Computed values

Formula, System, Functional, Remark, Result
non-crystalline In-Ga oxide of metal composition In:Ga = 3:1, "O atom (bonded to 2 In and 1 Ga; to 3 In and 1 Ga without the defect; 2.83 Å from the defect) at interstitial H (charge -1; as H on metal; nearest metals In at 1.9 Å, In at 2.0 Å, Ga at 2.8 Å, Ga at 3.2 Å and In at 3.4 Å)", LAK on r2SCAN geometries, such values missed their lab check; a learned potential made the glass; usually not the lowest form at this charge, quadrupole coupling C_Q of ¹⁷O 5.16 MHz
amorphous Ga-Zn oxide (Ga:Zn = 2:1), "O atom (bonded to 3 Ga at 1.80 to 2.04 Å), defect-free, quenched sample 2", LAK on r2SCAN geometries, such values missed their lab check; a learned potential made the glass, quadrupole coupling C_Q of ¹⁷O 4.42 MHz
melt-quenched amorphous InGaZnO₄ (quench rate 270 K/ps), "O atom (of a hydroxyl; neighbours Zn at 1.97 Å (which has 5 O), In at 2.13 Å (6 O); H at 0.984 Å; 0.98 Å from the defect) at interstitial H (charge +1; as a hydroxyl; nearest metals Zn at 2.3 Å, In at 2.6 Å, Ga at 2.6 Å, Zn at 2.7 Å and In at 3.0 Å)", DFT (r2SCAN), such values missed their lab check; a learned potential made the glass, quadrupole coupling C_Q of ¹⁷O -4.56 MHz; field-gradient asymmetry η 0.84
"In-Ga-Zn oxide (amorphous, 2:2:1 metal atomic ratio)", "O atom (bonded to 1 In and 2 Ga; 3.12 Å from the defect) at interstitial H (charge +1; as a hydroxyl; nearest metals Ga at 2.4 Å, In at 2.6 Å, In at 2.7 Å, In at 3.0 Å and Ga at 3.3 Å)", HSE06 on r2SCAN geometries, such values missed their lab check; a learned potential made the glass; includes a lasting rearrangement of the glass, quadrupole coupling C_Q of ¹⁷O 5.64 MHz
"In-Ga-Zn oxide (amorphous, 10:1:1 metal atomic ratio)", "O atom (bonded to 2 In and 1 Ga; 3.00 Å from the defect) at interstitial H (charge -1; as H on metal; nearest metals In at 1.9 Å, In at 2.3 Å, In at 2.9 Å, Ga at 3.1 Å and Ga at 3.4 Å)", DFT (r2SCAN), such values missed their lab check; a learned potential made the glass; usually not the lowest form at this charge, quadrupole coupling C_Q of ¹⁷O 5.32 MHz; field-gradient asymmetry η 0.60
"In-Ga-Zn oxide (amorphous, 1:3:2 metal atomic ratio)", "O atom (neighbours Ga at 1.85 Å (which has 4 O), Zn at 1.99 Å (4 O), In at 2.10 Å (5 O); 2.66 Å from the defect) at an O vacancy (charge 0; the missing O was bonded to 1 In, 1 Ga and 2 Zn; nearest metals Ga at 1.5 Å, Zn at 1.5 Å, Zn at 2.3 Å, In at 2.7 Å and Ga at 3.4 Å)", DFT (r2SCAN), such values missed their lab check; a learned potential made the glass, quadrupole coupling C_Q of ¹⁷O 5.51 MHz; field-gradient asymmetry η 0.54
non-crystalline Ga-Zn oxide of metal composition Ga:Zn = 1:2, "O atom (bonded to 1 Ga and 3 Zn; 3.15 Å from the defect) at interstitial H (charge -1; as a hydroxyl; nearest metals Zn at 2.5 Å, Zn at 2.7 Å, Zn at 2.8 Å, Ga at 2.9 Å and Ga at 3.0 Å)", HSE06 on r2SCAN geometries, "such values missed their lab check; a learned potential made the glass; it may ionize in a larger cell; metals trap two of the electrons, and in HSE06 such forms are almost never as stable as charge +1; the sign means little, as η is near 1", quadrupole coupling C_Q of ¹⁷O -1.80 MHz
am-In₂O₃, "O atom (bonded to 4 In; 3.05 Å from the defect) at an O vacancy (charge +2; the missing O was bonded to 3 In; nearest metals In at 2.5 Å, In at 2.9 Å, In at 3.2 Å, In at 3.6 Å and In at 3.8 Å)", HSE06 on r2SCAN geometries, such values missed their lab check; a learned potential made the glass; includes a lasting rearrangement of the glass, quadrupole coupling C_Q of ¹⁷O 2.82 MHz
non-crystalline In-Ga oxide of metal composition In:Ga = 1:5, "O atom (bonded to 2 In and 1 Ga; 2.73 Å from the defect) at an O vacancy holding one H (charge -1; as H on metal; the missing O was bonded to 3 Ga; nearest metals Ga at 1.8 Å, Ga at 1.9 Å, Ga at 2.2 Å, Ga at 3.3 Å and Ga at 3.9 Å)", LAK on r2SCAN geometries, "such values missed their lab check; a learned potential made the glass; metals trap two of the electrons, and in HSE06 such forms are almost never as stable as charge +1", quadrupole coupling C_Q of ¹⁷O 5.35 MHz
"In-Ga-Zn oxide (amorphous, 1:1:2 metal atomic ratio)", "O atom (bonded to 1 Ga and 3 Zn; 2.54 Å from the defect) at interstitial H (charge +1; as a hydroxyl; nearest metals Ga at 2.5 Å, Zn at 2.6 Å, Zn at 2.6 Å, Ga at 2.7 Å and In at 2.7 Å)", LAK on r2SCAN geometries, such values missed their lab check; a learned potential made the glass, quadrupole coupling C_Q of ¹⁷O -1.24 MHz
"In-Ga-Zn oxide (amorphous, 3:2:1 metal atomic ratio)", "O atom (bonded to 4 In at 2.23 to 2.33 Å), defect-free, quenched sample 1", HSE06 on r2SCAN geometries, such values missed their lab check; a learned potential made the glass, quadrupole coupling C_Q of ¹⁷O -1.99 MHz
amorphous In-Ga oxide (In:Ga = 1:1), "O atom (bonded to 2 In and 1 Ga; to 3 In and 1 Ga without the defect; 3.80 Å from the defect) at interstitial H (charge -1; as a hydroxyl; nearest metals Ga at 2.5 Å, Ga at 2.5 Å, Ga at 2.5 Å, In at 2.5 Å and Ga at 3.1 Å)", HSE06 on r2SCAN geometries, "such values missed their lab check; a learned potential made the glass; metals trap two of the electrons, and in HSE06 such forms are almost never as stable as charge +1; includes a lasting rearrangement of the glass", quadrupole coupling C_Q of ¹⁷O 3.81 MHz
"In-Ga-Zn oxide (amorphous, 1:2:1 metal atomic ratio)", "O atom (bonded to 3 Ga; 3.89 Å from the defect) at interstitial H (charge +1; as a hydroxyl; nearest metals Zn at 2.4 Å, Zn at 2.5 Å, Zn at 2.7 Å, Ga at 3.1 Å and Ga at 3.1 Å)", DFT (r2SCAN), such values missed their lab check; a learned potential made the glass, quadrupole coupling C_Q of ¹⁷O 5.91 MHz; field-gradient asymmetry η 0.16
"In-Ga-Zn oxide (amorphous, 5:1:6 metal atomic ratio)", "O atom (of a hydroxyl; neighbours Zn at 1.90 Å (which has 4 O), In at 2.34 Å (4 O); H at 0.971 Å; 0.97 Å from the defect) at interstitial H (charge -1; as a hydroxyl; nearest metals Zn at 2.3 Å, Zn at 2.4 Å, In at 2.7 Å, In at 2.7 Å and In at 3.1 Å)", DFT (r2SCAN), "such values missed their lab check; a learned potential made the glass; metals trap two of the electrons, and in HSE06 such forms are almost never as stable as charge +1; includes a lasting rearrangement of the glass; the sign means little, as η is near 1", quadrupole coupling C_Q of ¹⁷O 6.30 MHz; field-gradient asymmetry η 0.98
amorphous In-Ga-Zn oxide (In:Ga:Zn = 2:1:1), "O atom (bonded to 2 In and 1 Ga; 3.17 Å from the defect) at an O vacancy (charge +2; the missing O was bonded to 2 In and 2 Zn; nearest metals Zn at 1.8 Å, Zn at 2.1 Å, In at 2.3 Å, In at 2.7 Å and Ga at 3.3 Å)", LAK on r2SCAN geometries, such values missed their lab check; a learned potential made the glass; includes a lasting rearrangement of the glass, quadrupole coupling C_Q of ¹⁷O 3.97 MHz
"In-Ga-Zn oxide (amorphous, 2:1:2 metal atomic ratio)", "O atom (bonded to 2 Ga and 2 Zn; 2.91 Å from the defect) at an O vacancy holding two H (charge +2; as one H on metal and a hydroxyl; the missing O was bonded to 3 In and 1 Ga; nearest metals Ga at 1.8 Å, In at 2.3 Å, In at 2.5 Å, In at 2.5 Å and Ga at 3.6 Å)", LAK on r2SCAN geometries, such values missed their lab check; a learned potential made the glass, quadrupole coupling C_Q of ¹⁷O 4.12 MHz
amorphous In-Ga-Zn oxide (In:Ga:Zn = 3:1:1), "O atom (bonded to 2 In and 1 Zn at 1.96 to 2.22 Å), defect-free, quenched sample 4", LAK on r2SCAN geometries, such values missed their lab check; a learned potential made the glass, quadrupole coupling C_Q of ¹⁷O 4.61 MHz
non-crystalline In-Zn oxide of metal composition In:Zn = 1:5, "O atom (neighbours Zn at 1.91 Å (which has 3 O), Zn at 2.01 Å (3 O), In at 2.18 Å (5 O), In at 2.26 Å (5 O); 2.08 Å from the defect) at an O vacancy holding one H (charge -1; as H on metal; the missing O was bonded to 1 In and 3 Zn; nearest metals Zn at 1.8 Å, Zn at 2.2 Å, In at 2.3 Å, Zn at 2.5 Å and Zn at 3.1 Å)", LAK on r2SCAN geometries, "such values missed their lab check; a learned potential made the glass; it may ionize in a larger cell; metals trap two of the electrons, and in HSE06 such forms are almost never as stable as charge +1", quadrupole coupling C_Q of ¹⁷O 2.27 MHz; field-gradient asymmetry η 0.41
amorphous In-Ga oxide (In:Ga = 1:2), "O atom (bonded to 1 In and 3 Ga at 1.89 to 2.55 Å), defect-free, quenched sample 1", r2SCAN with semicore states, such values missed their lab check; a learned potential made the glass, quadrupole coupling C_Q of ¹⁷O 1.77 MHz
non-crystalline In-Zn oxide of metal composition In:Zn = 1:3, "O atom (bonded to 1 In and 3 Zn; to 1 In and 4 Zn without the defect; 3.83 Å from the defect) at interstitial H (charge -1; as H on metal; nearest metals In at 2.0 Å, In at 2.1 Å, Zn at 2.4 Å, Zn at 2.6 Å and Zn at 2.7 Å)", LAK on r2SCAN geometries, such values missed their lab check; a learned potential made the glass; usually not the lowest form at this charge, quadrupole coupling C_Q of ¹⁷O 1.96 MHz
"In-Ga-Zn oxide (amorphous, 4:2:3 metal atomic ratio)", "O atom (of a hydroxyl; neighbours Zn at 2.10 Å (which has 4 O), In at 2.16 Å (6 O), In at 2.25 Å (6 O); H at 0.989 Å; 0.99 Å from the defect) at interstitial H (charge +1; as a hydroxyl; nearest metals Zn at 2.4 Å, Zn at 2.5 Å, Ga at 2.6 Å, In at 2.7 Å and In at 2.8 Å)", LAK on r2SCAN geometries, such values missed their lab check; a learned potential made the glass, quadrupole coupling C_Q of ¹⁷O -4.80 MHz; field-gradient asymmetry η 0.31
"In-Ga-Zn oxide (amorphous, 2:1:3 metal atomic ratio)", "O atom (bonded to 3 In and 1 Zn; 3.89 Å from the defect) at an O vacancy holding two H (charge 0; as two H on metals; the missing O was bonded to 1 In and 2 Zn; nearest metals Zn at 2.2 Å, In at 2.2 Å, Zn at 2.4 Å, In at 2.9 Å and Zn at 3.2 Å)", LAK on r2SCAN geometries, "such values missed their lab check; a learned potential made the glass; the sign means little, as η is near 1", quadrupole coupling C_Q of ¹⁷O 2.40 MHz
non-crystalline Ga-Zn oxide of metal composition Ga:Zn = 1:5, "O atom (bonded to 4 Zn; 3.08 Å from the defect) at an O vacancy holding one H (charge +1; as H on metal; the missing O was bonded to 4 Zn; nearest metals Zn at 1.7 Å, Zn at 2.1 Å, Zn at 2.8 Å, Zn at 3.2 Å and Zn at 3.6 Å)", HSE06 on r2SCAN geometries, such values missed their lab check; a learned potential made the glass; includes a lasting rearrangement of the glass, quadrupole coupling C_Q of ¹⁷O -1.54 MHz
amorphous In-Ga-Zn oxide (In:Ga:Zn = 1:3:6), "O atom (bonded to 1 Ga and 3 Zn at 1.82 to 2.25 Å), defect-free, quenched sample 2", HSE06 on r2SCAN geometries, such values missed their lab check; a learned potential made the glass, quadrupole coupling C_Q of ¹⁷O 3.87 MHz